Calculated properties

HISS gives a (10-11) thin film of YSi₂ (approximately 8 Å thick, with Ge on the outermost Si sites) (remark: doubtful) a density of states within about 0.2 eV of the Fermi level of 0.266 states/eV per atom.
DFT-r2SCAN predicts that the (110) face of tetragonal ZnZrSc₄ [P4/mmm] (4.5 Å thick film) has a density of states within about 0.2 eV of the Fermi level of 1.308 states/eV per atom.
DFT-r2SCAN predicts that the (10-10) face of hexagonal Fe₃Sc₂Si [P6₃/mmc] (8.5 Å thick film) has a density of states within about 0.2 eV of the Fermi level of 0.682 states/eV per atom, a spin polarisation near the Fermi level of -27.08 % and a largest spin moment on one atom of 2.860 μB.
BEEF-vdW predicts that the (10-10) face of hexagonal CoNb [P6₃/mmc] (12.9 Å thick film) has a density of states within about 0.2 eV of the Fermi level of 1.351 states/eV per atom.
DFT-PBEsol gives the (010) face of orthorhombic NiRhMg₂Sb₂ [Ibam] (6.2 Å thick film) a density of states within about 0.2 eV of the Fermi level of 0.954 states/eV per atom.
BEEF-vdW gives the (10-10) surface of Ta2AlC MAX phase [P63/mmc] (13.3 Å film) a density of states within about 0.2 eV of the Fermi level of 0.474 states/eV per atom.
DFT-r2SCAN gives the (100) face of tetragonal ordered Sr₀.₅Ca₀.₅Si₂ [I-4m2] (8.6 Å thick film) a density of states within about 0.2 eV of the Fermi level of 0.326 states/eV per atom.
DFT-r2SCAN gives the (110) face of tetragonal Cu₂MoTi₃ [P4/mmm] (6.7 Å thick film) a density of states within about 0.2 eV of the Fermi level of 1.221 states/eV per atom.
DFT-HSE06 gives the (11-20) face of rhombohedral RuLa₂Si [R3m] (10.4 Å thick film) a density of states within about 0.2 eV of the Fermi level of 0.644 states/eV per atom.
DFT-PBEsol predicts that the (10-10) face of trigonal Zr₆CN₂ [P-31m] (4.9 Å thick film) has a density of states within about 0.2 eV of the Fermi level of 0.900 states/eV per atom.
DFT-PBEsol gives the (110) face of tetragonal MgSrBa₂ [P4/mmm] (9.2 Å thick film) (remark: doubtful) a density of states within about 0.2 eV of the Fermi level of 1.580 states/eV per atom.
DFT-r2SCAN gives a (100) film of SrMg2Ag4 (about 11 Å thick (on the ordered crystal's own axes), with Pd for the outermost Ag) (remark: doubtful) a density of states within about 0.2 eV of the Fermi level of 0.356 states/eV per atom.
BEEF-vdW predicts that the (101) face of tetragonal ordered TaW₀.₈Mo₀.₂ [P4/mmm] (12.6 Å thick film) has a density of states within about 0.2 eV of the Fermi level of 0.740 states/eV per atom.
DFT-r2SCAN gives the (010) face of orthorhombic PdRuO₄ [Cmmm] (9.5 Å thick film) a density of states within about 0.2 eV of the Fermi level of 0.947 states/eV per atom.
LDA (VWN) predicts that the (110) face of tetragonal Sn₂InZr [P4/mmm] (10.9 Å thick film) has a density of states within about 0.2 eV of the Fermi level of 0.607 states/eV per atom.
DFT-r2SCAN gives the (11-20) face of rhombohedral Ni₂Pd₃Co₂ [R3m] (6.5 Å thick film) a density of states within about 0.2 eV of the Fermi level of 0.873 states/eV per atom, a spin polarisation near the Fermi level of -64.73 % and a largest spin moment on one atom of 2.251 μB.
DFT-HSE06 predicts that hexagonal Zn₃PdPt₂Zr₃ [P-62m] has a density of states within about 0.2 eV of the Fermi level of 0.518 states/eV per atom.
r²SCAN+rVV10 gives the (11-20) surface of Zr2O [P-3m1] (4.9 Å film) a density of states within about 0.2 eV of the Fermi level of 0.782 states/eV per atom.
DFT-PBEsol gives tetragonal RuTi₂ [I4/mmm] a density of states within about 0.2 eV of the Fermi level of 0.993 states/eV per atom and a mean Fermi velocity of 3.002 10⁵ m/s.
rVV10 predicts that monoclinic SnWS₂Te₂ [Cm] has a density of states within about 0.2 eV of the Fermi level of 0.433 states/eV per atom, a shear modulus (Hill average) of 7.40 GPa, a Young's modulus (Hill average) of 20.25 GPa and a Poisson's ratio (Hill average) of 0.369.
DFT-PBEsol predicts that the (311) face of L12 InPt₃ (6.0 Å thick film) has a density of states within about 0.2 eV of the Fermi level of 0.870 states/eV per atom.
DFT-HSE06 gives the (10-10) face of hexagonal PbHgEu [P6₃mc] (12.9 Å thick film) (remark: doubtful) a density of states within about 0.2 eV of the Fermi level of 0.301 states/eV per atom.
DFT-r2SCAN gives Sc2TiB6 [P6/mmm] a density of states within about 0.2 eV of the Fermi level of 0.258 states/eV per atom.
DFT-r2SCAN gives the (110) face of tetragonal Ru₄Y₅Ca [P4/mmm] (9.6 Å thick film) a density of states within about 0.2 eV of the Fermi level of 0.845 states/eV per atom.
AM05 gives the (100) surface of RhCo2 [P4/nmm] (3.9 Å film) a density of states within about 0.2 eV of the Fermi level of 1.623 states/eV per atom, a spin polarisation near the Fermi level of -37.32 % and a largest spin moment on one atom of 1.923 μB.
DFT-PBEsol gives the (11-20) surface of VPd2Au [R3m] (4.1 Å film) (remark: doubtful) a density of states within about 0.2 eV of the Fermi level of 1.016 states/eV per atom.
DFT-PBEsol predicts that tetragonal Mo₄W₂Ta [I4mm] has a density of states within about 0.2 eV of the Fermi level of 0.396 states/eV per atom, a shear modulus (Hill average) of 133.5 GPa, a Young's modulus (Hill average) of 346.1 GPa, an elastic constant C11 of 504.6 GPa, an elastic constant C12 of 171.9 GPa and an elastic constant C13 of 174.3 GPa.
r²SCAN+SOC predicts that the (11-20) face of rhombohedral SnAu₂Ba [R-3m] (11.9 Å thick film) has a density of states within about 0.2 eV of the Fermi level of 0.430 states/eV per atom.
DFT-HSE06 gives the (001) face of tetragonal AuNi [P4/nmm] (13.9 Å thick film) a density of states within about 0.2 eV of the Fermi level of 0.224 states/eV per atom, a spin polarisation near the Fermi level of -3.85 % and a largest spin moment on one atom of 0.860 μB.
DFT-HSE06 predicts that the (11-20) face of rhombohedral GaCu₄Te₅ [R3m] (8.3 Å thick film) has a density of states within about 0.2 eV of the Fermi level of 0.343 states/eV per atom.
DFT-r2SCAN gives the (110) surface of V3Fe2 [P4/mmm] (8.1 Å film) (remark: doubtful) a density of states within about 0.2 eV of the Fermi level of 0.885 states/eV per atom, a spin polarisation near the Fermi level of -11.64 % and a largest spin moment on one atom of 2.652 μB.
DFT-r2SCAN predicts that trigonal Cu₇Pd₂ [P-31m] has a density of states within about 0.2 eV of the Fermi level of 0.344 states/eV per atom.